Computed values

## two-step (AB) thermal ALD of W on single-crystal W(110), A = WOCl₄, B = N₂H₄, doses: 10 Pa for 2 s then 100 Pa for 10 s, with 5 s purges
a mean-field microkinetic model on optB88-vdW//rev-vdW-DF2 (worse than guessing on published processes) results
remark: this model missed its lab check; saturation is unsure, as dense layers rebuild the surface; no growth of W, with solid W2N favoured; that may be false, as this functional puts deposition too far uphill
net number of W atoms deposited per unit area per cycle at 100 °C: 0.00 atoms/nm²
net number of W atoms deposited per unit area per cycle at 300 °C: 0.00 atoms/nm²

## a free-standing (0001) film of 6 cation layers cut from wurtzite (P63mc) ZnO, bare
r2SCAN+rVV10 results
remark: not checked against measurements; the relaxation didn't fully converge; includes the effect of the field from its faces' net charge; it may have no barrier to the lower form; only metastable
excess stress per surface in the direction of the 3.23 Å cell edge (positive values tensile): -7.36 N/m
excess stress per surface transverse to the 3.23 Å cell edge (positive values tensile): -7.33 N/m
magnitude of the excess shear stress per face along the 3.23 Å cell edge: 0.01 N/m

## NiSi2 [Fm-3m], K on Si's site
r2SCAN meta-GGA results
net Bader charge of potassium: 0.54 e
K site moment, m(K): 0 μ_B
relaxation volume ΔV_rel: 15.9 Å3
minimum K-Ni distance: 2.55 Å
minimum K-Si distance: 2.81 Å

## AlSc [Pm-3m], Na-on-Sc substitution, chemical-potential range limited by precipitation of the pure elements or by vacancies forming spontaneously, without other compounds as competing phases
r2SCAN meta-GGA results
remark: not checked against measurements
defect formation energy of dissolved Na, Sc-rich chemical potentials, bulk Na reference: 1.51 eV
defect formation energy of dissolved Na, Al-rich chemical potentials, bulk Na reference: 0.52 eV

## amorphous indium-zinc oxide (1:1 In:Zn), O atom (bonded to 1 In and 2 Zn; 3.03 Å from the defect) at interstitial H (charge +1; as a hydroxyl; nearest metals Zn at 2.3 Å, Zn at 2.3 Å, Zn at 2.6 Å, Zn at 2.9 Å and In at 3.0 Å)
r2SCAN meta-GGA results
remark: such values missed their lab check; a learned potential made the glass
¹⁷O quadrupolar coupling constant C_Q: 3.41 MHz
η (EFG): 0.44

## Ti₂N [P4₂/mnm], Zn diffusion via vacancies, on Ti's site, paired with a vacancy of Ti
r2SCAN meta-GGA results
Zn magnetic moment in the lowest-energy configuration: 0 μ_B
ground-state relaxation volume: -2.5 Å3
minimum Zn-N distance in the ground state: 2.13 Å

## Si-I, defect pair of a Si self-interstitial and Bi at a substitutional site (Siᵢ–Bi_Si), net spin 1 μB at charge +2 and 0 μB at charge +1, in a metastable form at charge +2
HISS results
remark: one charge is never the lowest (negative U); the pair isn't bound at some charges; such values missed their lab check
relaxation energy in charge state +2, from the equilibrium geometry of charge state +1: 0.30 eV
relaxation energy in charge state +1, from the equilibrium geometry of charge state +2: 0.42 eV

## tetragonal (P42/nmc) phase of HfO₂ doped with Lu on 6.25% of cation sites, with 1.56% of the O sites vacant for charge compensation, clamped to the polar phase's (001) plane at +2% biaxial strain, in its own lowest orientation, one quasi-random Hf30Lu2O63 cell
HSE06 on r2SCAN+rVV10 geometries results
remark: not checked against measurements; the tetragonal cell is distorted, and is tetragonal only on average
calculated band gap (counting any defect levels): 5.97 eV

## RuSi [Pm-3m], in uniaxial strain normal to (111), lateral lattice held
r2SCAN meta-GGA results
stored elastic energy at 1.2% elongation: 2.0 meV/atom
stored elastic energy at 3% elongation: 12.0 meV/atom
stored elastic energy at 6% elongation: 44.5 meV/atom

## pristine Ru(0001) slab, band of the symmetric Ru-N stretch of NH bonded to three Ru (one mode per cell) at the reacting site after the step NH2* → NH* + H* (earlier: NH2 is adsorbed alone), 1.0 nm² cell
r2SCAN+rVV10 results
remark: such values missed their lab check in r2SCAN+rVV10; the product may have lower forms
ν̃_harm: 575 cm-1
ω_harm (D in place of H): 557 cm-1

## a free-standing (100) film of 6 cation layers cut from antipolar orthorhombic (Pbca) Hf0.5Zr0.5O2, indexed on a 10.0 × 5.2 × 5.1 Å cell, Hf and Zr in alternate planes, with 2 NH3 taken up on each face per 27 Å² cell
one-shot HSE06 on r2SCAN+rVV10 orbitals and geometries results
remark: not checked against measurements; the lowest empty level may be a vacuum state; sensitive to the arrangement of H; the k-mesh can miss a band edge
depth of the conduction band minimum below the vacuum level, averaged over both faces: 0.56 eV
calculated band gap (counting any surface states): 4.81 eV

## hexafluorobutadiene adsorbed on bare MgO(100), coverage 0.71 per nm², reacted: split into C4F5 (on Mg and O) and F (on Mg), 1 C-F bond opened
ωB97M-V//r2SCAN+rVV10 results
remark: not checked against measurements; other products may be lower
energy change on reactive adsorption of the gas-phase molecule (negative if exothermic): -2.83 eV

## isolated Zn adatom at the A step of stepped Cu(111) (square microfacet)
DFT (PBEsol) results
ΔE(terrace → step foot): -0.554 eV

## amorphous indium-zinc oxide (1:5 In:Zn), Zn atom (bonded to 4 O; 3.37 Å from the defect) at interstitial H (charge -1; as a hydroxyl; nearest metals Zn at 2.4 Å, Zn at 2.4 Å, Zn at 2.4 Å, Zn at 2.6 Å and Zn at 2.7 Å)
LAK on r2SCAN geometries results
remark: such values missed their lab check; a learned potential made the glass; metals trap two of the electrons, and in HSE06 such forms are almost never as stable as charge +1; includes a lasting rearrangement of the glass
C_Q (e²qQ/h) of ⁶⁷Zn: 22.1 MHz

## α-Al₂O₃, defect pair of Y incorporated on the Al sublattice and Y incorporated on the Al sublattice (YAl–YAl), charge -1, spin 1/2, about C1 symmetry, nucleus: O with 3 Al at 1.79 to 1.97 Å and 1 Y at 2.11 Å, 3.25 Å from the atom with the most spin
HSE06 hybrid DFT results
¹⁷O isotropic hyperfine coupling constant: -66.4 MHz
anisotropic ¹⁷O hyperfine coupling constant b (A∥ = a + 2b): -7.85 MHz
spin density integrated over the atom's Voronoi cell: 0.108 electrons
integrated s spin density inside the atomic PAW sphere: 0.007 electrons
p-projected spin magnetization within the atom's PAW sphere: 0.032 electrons

## amorphous In-Ga oxide (In:Ga = 3:1), O atom (bonded to 3 In and 1 Ga; 2.69 Å from the defect) at interstitial H (charge -1; as a hydroxyl; nearest metals In at 2.5 Å, Ga at 2.7 Å, In at 2.8 Å, In at 2.8 Å and In at 3.1 Å)
HSE06 on r2SCAN geometries results
remark: such values missed their lab check; a learned potential made the glass; metals trap two of the electrons, and in HSE06 such forms are almost never as stable as charge +1
¹⁷O quadrupolar coupling constant C_Q: 2.78 MHz